Simulation summary

According to HSE06 hybrid DFT, the C<sub>O</sub> defect in magnesium oxide (charge +3, spin 1/2, about Cs symmetry, nucleus: Mg with 5 O at 1.88 to 2.32 Å and 1 C at 1.97 Å, 1.97 Å from the atom with the most spin) (remark: this charge is never the stable one; the isotropic part lacks core polarization) has an A<sub>iso</sub>(²⁵Mg) of -28.1 MHz and a ²⁵Mg axial hyperfine parameter b (A∥ = a + 2b) of -3.37 MHz.